{"compound": "MgRh2Zn8", "space_group": "C2/m", "method": "r2SCAN", "plasma frequency [eV]": 5.45, "rms Fermi velocity [×10⁵ m/s]": 7.79, "resistivity times mean free path [×10⁻¹⁶ Ω m²]": 13.4, "lowest plasma frequency [eV]": 4.52, "highest plasma frequency [eV]": 5.88, "resistivity times mean free path along best axis [×10⁻¹⁶ Ω m²]": 11.4}
{"compound": "Sn₃W(PO₄)₆", "space_group": "R3", "method": "r2SCAN", "bulk modulus [GPa]": 58}
{"compound": "Rb₂CuClF₃", "space_group": "Aea2", "method": "HSE06", "computed least direct gap [eV]": 5.08}
{"compound": "Cs₃Ag₂PdCl₉", "space_group": "P3̄m1", "method": "r2SCAN+rVV10", "wavelength (dip in reflectance) [nm]": 400, "reflectance (dip in reflectance) [%]": 1}
{"compound": "LaGaSnGe", "space_group": "Pmmm", "method": "r2SCAN", "quadrupole coupling size (Ga) [MHz]": 23.4, "highest NQR line (Ga) [MHz]": 12.1, "field gradient Vzz (Sn) [×10²¹ V/m²]": 16.0, "field gradient's asymmetry (Sn)": 0.66, "field gradient Vzz (Ge) [×10²¹ V/m²]": 12.5, "field gradient's asymmetry (Ge)": 0.48}
{"compound": "HfTaIr", "space_group": "Pmmn", "method": "r2SCAN", "width of hyperbolic range [eV]": 0.00, "mean interband ε2 from 800 to 2500 nm": 47}
{"compound": "Ni₂ScSnO₆", "space_group": "R3", "system": "119Sn Mössbauer parameters", "method": "r2SCAN", "isomer shift against CaSnO3 or SnO2 (Sn) [mm/s]": 0.25, "quadrupole splitting (Sn) [mm/s]": -0.33, "field gradient Vzz (Sn) [×10²¹ V/m²]": 3.97, "field gradient's asymmetry (Sn)": 0.00}
{"compound": "C₁₂H₁₄BiBr₅N₂", "space_group": "P2₁/c", "method": "r2SCAN+rVV10", "formation energy [eV/atom]": -0.20}
{"compound": "K₃Ho₃US₈", "space_group": "R3̄m", "method": "r2SCAN+rVV10", "net moment without 4f moments [μB per formula unit]": 0.00}
{"compound": "Zr3Co2Zn3", "space_group": "P-62m", "method": "r2SCAN", "remark": "metallic, and in good metals electrons carry most of the heat", "bulk over shear modulus": 2.91, "longitudinal sound speed [km/s]": 4.79, "transverse sound speed [km/s]": 2.32, "mean sound speed [km/s]": 2.61, "Debye temperature [K]": 304, "minimum lattice thermal conductivity [W/(m K)]": 0.81}
{"compound": "Li₂CdSn", "space_group": "Fm3̄m", "method": "r2SCAN", "bulk modulus [GPa]": 40}
{"compound": "Ce4Rh4Si3", "space_group": "C2/c", "method": "r2SCAN", "shear modulus [GPa]": 35.0, "Young's modulus [GPa]": 92.7, "Poisson ratio": 0.32, "density [g/cm³]": 8.05, "hydrostatic bulk modulus [GPa]": 86.7, "universal anisotropy index": 0.83}